[r²SCAN] BaO9Pb2Si3 [C2/c], (10-1) face: ionization potential (IP) = 6.25 eV
[r²SCAN] ScTaO4 [P-421m]: calculated bandgap energy = 3.67 eV